First-principles data

| Compound | Symmetry | Case | Method | Remark | Result |
|---|---|---|---|---|---|
| Mg17La2 | P63/mmc | - | DFT-LDA | - | electronic density of states near the Fermi level (within about 0.4 eV) 0.403 states/eV per atom |
| Ta$_4$Ru$_2$C$_3$N$_3$ | P-62m | - | PBE+rVV10L | doubtful | electronic density of states near the Fermi level (within about 0.4 eV) 0.561 states/eV per atom |
| ordered TiTa$_{0.5}$Nb$_{0.5}$Co$_4$ | R3m | +3% uniaxial deformation along [11-20] | DFT (r2SCAN) | - | electronic density of states near the Fermi level (within about 0.4 eV) 1.327 states/eV per atom |
| Zr$_2$Ta | P3m1 | - | r²SCAN+rVV10 | - | electronic density of states near the Fermi level (within about 0.4 eV) 1.276 states/eV per atom |
| Zr$_5$AsPTe$_4$ | R3m | (0001)-plane biaxial strain: +2%, cell clamped out of plane | PBE+D3(BJ) | - | electronic density of states near the Fermi level (within about 0.4 eV) 0.365 states/eV per atom; strain-induced change in total energy 9.483 meV atom⁻¹; average of the two in-plane principal stresses (tension taken as positive) 3.153 GPa |
| HfSi | Cmcm | - | DFT (r2SCAN) | - | electronic density of states near the Fermi level (within about 0.4 eV) 0.305 states/eV per atom |
| Ba$_3$TaTi$_2$O$_9$ | P4/mmm | - | DFT-LDA | - | electronic density of states near the Fermi level (within about 0.4 eV) 0.190 states/eV per atom |
| RuCo$_2$NiSi$_8$ | R3m | -4.5% [11-20] uniaxial strain, lateral dimensions fixed | DFT (PBEsol) | - | electronic density of states near the Fermi level (within about 0.4 eV) 0.291 states/eV per atom; strain-induced change in total energy 23.85 meV atom⁻¹; uniaxial stress (tension positive) -13.14 GPa |
| WMo$_2$N$_3$ | P6$_3$/mmc | (0001) biaxial strain, ε = -1.6% | DFT (PBEsol) | - | electronic density of states near the Fermi level (within about 0.4 eV) 0.457 states/eV per atom; strain-induced change in total energy 12.38 meV atom⁻¹; average of the two in-plane principal stresses (tension taken as positive) -12.45 GPa |
| ordered PtSe$_{1.75}$Te$_{0.25}$ | Cm | (001) biaxial strain, ε = -2.4% | r²SCAN+rVV10 | - | electronic density of states near the Fermi level (within about 0.4 eV) 0.262 states/eV per atom |
| TiTaNbRu$_3$ | Pmm2 | (001) biaxial strain, ε = -2.25% | DFT (PBE) | - | electronic density of states near the Fermi level (within about 0.4 eV) 0.725 states/eV per atom |
| Hf$_4$AlN$_3$ | P6$_3$/mmc | - | DFT (PBE) | - | electronic density of states near the Fermi level (within about 0.4 eV) 0.232 states/eV per atom |